Computed values

crystal	symmetry	theory	DOS within ~0.2 eV of EF [states/eV per atom]	Fermi-surface average of vF [10⁵ m/s]
Ru2NbTi	Fm-3m, no. 225	DFT (PBEsol)	1.015	3.124